Simulation summary

Formula; Symmetry; System; expt.; Theory; Remark; Result
Bi2GeO5; Cmc21; -3% biaxial strain in the (001) plane; Bi2GeO5 (orthorhombic, Cmc21): optical gap 3.35 eV (powder, nanostructure, from absorption edge near 370 nm, nanosheet microflowers, UV-vis diffuse reflectance); LDA; -; theoretical direct band gap 2.378 eV
rock-salt CaO; Fm-3m; +2.4% uniaxial strain along [110]; unstrained CaO (NaCl type, Fm-3m): smallest direct gap 6.88 eV (single crystal, 2 K, direct gap at X point); PBE0; -; theoretical direct band gap 6.391 eV
Li2PdS2; Cmc2_1, orthorhombic; -; -; GGA-PBEsol; -; theoretical direct band gap 1.278 eV
Pb2CdS3; I4/mmm, tetragonal; -; -; LDA; doubtful: the gap is so narrow that the bands may be crossed or inverted; theoretical direct band gap 0.859 eV
Pb2CdO2I2; C2/m; -; -; r2SCAN+rVV10; -; theoretical direct band gap 2.733 eV
COSe; R3m, rhombohedral; on the lattice of COS; -; HSE06+D3(BJ); -; "theoretical direct band gap 5.163 eV; Voigt–Reuss–Hill shear modulus 5.63 GPa; Young's modulus E in the Hill approximation 14.32 GPa; C11 15.14 GPa; C12 6.22 GPa; C13 2.61 GPa"
Sr3Cu2Zn2As4; P-3m1, trigonal; +2.4% biaxial strain in the (0001) plane, other dimensions held; -; HSE06; doubtful; theoretical direct band gap 0.388 eV
C6HF2N3O6; C2, monoclinic; at 1.5 GPa; -; DD-RSH-CAM; -; theoretical direct band gap 6.362 eV
C2ZnN2Se2; C2/m, monoclinic; at 0.5 GPa; -; r²SCAN; -; theoretical direct band gap 2.311 eV
Al2Ga2PAs3; F-43m; -; -; BEEF-vdW; -; theoretical direct band gap 0.946 eV
Mg4HgSe5; R-3m, rhombohedral; on the lattice of Mg4HgS5; -; HSE06; -; "theoretical direct band gap 1.717 eV; median of the energy distribution of optical transitions 6.573 eV"
Cu2CdSiS2Se2; C2; -; -; GGA-PBEsol; -; theoretical direct band gap 0.674 eV
Hf2N2O; C2/m, monoclinic; +1% biaxial strain in the (001) plane; -; HSE06@PBE; -; theoretical direct band gap 3.566 eV
KInI3; R3; -; -; GW (G₀W₀@r2SCAN); -; theoretical direct band gap 2.511 eV
AlB5N6; P3m1, trigonal; at 3 GPa; -; LDA; -; theoretical direct band gap 4.476 eV
CsKTi2O12I2; C2, monoclinic; -; -; evGW@r2SCAN; -; theoretical direct band gap 5.661 eV